DFT results

[PET-OMAD-S+D3(BJ) (machine-learned potential)] vacancy-ordered double perovskite Cs2TeBr6, point defect Cl_Br, on 1 of 24 sublattice sites: substitution energy = -0.1 eV
[DFT-PBEsol] Zn6SeTe5 [Pmm2], Li substituting for Zn (site 1 of 4), 1 in 12: substitution energy = -0.2 eV
[rVV10] Sb2S2Te [R3m], point defect Ge_Sb (next to 3 S and 3 Te), on 1 of 14 sublattice sites: substitution energy = 0.3 eV
[PET-OMat-S (machine-learned potential)] Y2Cu3InGa4 [C222], point defect Sn_Ga (site 1 of 3), on 1 of 12 sublattice sites: substitution energy = 0.3 eV
[OFR2] Sr2Pd4InAs3 [C222], point defect La_Sr, on 1 of 6 sublattice sites (remark: doubtful: it includes the strain energy of another functional's geometry): substitution energy = -0.8 eV
[DFT-HSE06] HP2-SiS2, point defect W_Si (site 1 of 3), on 1 of 12 sublattice sites: substitution energy = 2.2 eV
[DFT-PBEsol] rock-salt SnTe [Fm-3m], Se substituting for Sn, 1 in 16: substitution energy = 1.4 eV
[PET-OMat-S (machine-learned potential)] Ti7CuAl6 [P2/m], Zr substituting for Ti (site 2 of 4), 1 in 14: substitution energy = 0.1 eV
[DFT-PBEsol] SrGa3Al4 [P4/mmm], point defect Ge_Al, on 1 of 16 sublattice sites (remark: doubtful): substitution energy = 0.3 eV
[DFT-HSE06] LaAu2Zn2 [I4/mmm], point defect In_Zn, on 1 of 10 sublattice sites: substitution energy = -0.1 eV
[DFT-PBEsol] A15 Mo3Sn [Pm-3n], Cr substituting for Mo, 1 in 24: substitution energy = 0.4 eV
[DFT-r2SCAN] MgPd5Te [P4/mmm], point defect I_Te, on 1 of 4 sublattice sites: substitution energy = 1.4 eV
[SevenNet-0+D3(BJ) (machine-learned potential)] Sr2InSbO6 [P21/c], Cl substituting for O (site 3 of 3), 1 in 24: substitution energy = 2.5 eV
[DFT-HSE06] ZrIr2Ni [P4/mmm], point defect Ag_Ni, on 1 of 8 sublattice sites (remark: doubtful: it includes the strain energy of another functional's geometry): substitution energy = 1.2 eV
[DFT-r2SCAN] Ba3ScNb2O9 [P-3m1], point defect Cs_Ba (site 2 of 2), on 1 of 6 sublattice sites (remark: doubtful: it includes the strain energy of another functional's geometry): substitution energy = 2.5 eV
[SevenNet-0 (machine-learned potential)] ScZr2As [Cmcm], point defect P_As, on 1 of 6 sublattice sites: substitution energy = -0.5 eV
[SevenNet-l3i5 (machine-learned potential)] Al5PAsSb3 [R3m], Zn substituting for Al (next to 3 P and 1 Sb), 1 in 20: substitution energy = 0.2 eV
[r2SCAN+SOC] AgGa6Sn [P4/mmm], point defect Cu_Ag, on 1 of 4 sublattice sites: substitution energy = 0.1 eV
[DFT-r2SCAN] A15 Ti3Ir [Pm-3n], Sc substituting for Ti, 1 in 24: substitution energy = 0.7 eV
[DFT-r2SCAN] Cd2Hg2Se3Te [P3m1], point defect P_Se (next to 1 Cd and 3 Hg), on 1 of 12 sublattice sites: substitution energy = 1.5 eV
[DFT-r2SCAN] InGa4As4Sb [Imm2], point defect Te_Sb, on 1 of 5 sublattice sites (remark: doubtful): substitution energy = 0.1 eV
[DFT-HSE06] BaMg2Au2 [I4/mmm], Li substituting for Au, 1 in 10: substitution energy = 1.4 eV
[optB88-vdW] Ta3W4Cr [P4/mmm], point defect Mo_W (14-fold site), on 1 of 16 sublattice sites (remark: doubtful: it includes the strain energy of another functional's geometry): substitution energy = -0.1 eV
[DFT-r2SCAN] InGaAlAs3 [C2], point defect Bi_As (next to 1 Al, 1 Ga and 2 In), on 1 of 18 sublattice sites: substitution energy = 1.3 eV
[PET-OMat-S (machine-learned potential)] RhCo4Al5 [P4/mmm], point defect Ni_Rh, on 1 of 4 sublattice sites: substitution energy = 0.9 eV
[PET-OMAD-S (machine-learned potential)] GeSi12C3 [Cm], point defect Al_C (site 1 of 3), on 1 of 6 sublattice sites: substitution energy = 0.4 eV
[optB88-vdW] HfTi2B4 [Immm], point defect Nb_Ti, on 1 of 10 sublattice sites (remark: doubtful: it includes the strain energy of another functional's geometry): substitution energy = 0.1 eV
[DFT-PBEsol] Ti2V5W5 [P3m1], point defect Ta_V (next to 2 Ti, 3 V and 9 W), on 1 of 15 sublattice sites: substitution energy = 0.1 eV
[revTPSS] Hf2Sn [I4/mcm], point defect As_Sn, on 1 of 8 sublattice sites (remark: doubtful: it includes the strain energy of another functional's geometry): substitution energy = -1.3 eV
[DFT-r2SCAN] A15 Nb3Ir, point defect Zr_Ir, on 1 of 8 sublattice sites (remark: doubtful): substitution energy = 2.8 eV
[DFT-HSE06] NbMoCoAl9 [P312], point defect Zn_Al (site 3 of 4), on 1 of 27 sublattice sites: substitution energy = 0.8 eV
[PET-OMat-S (machine-learned potential)] Ru2Cl5I [Amm2], point defect Sn_Ru, on 1 of 8 sublattice sites (remark: doubtful: it includes the strain energy of another functional's geometry): substitution energy = -0.7 eV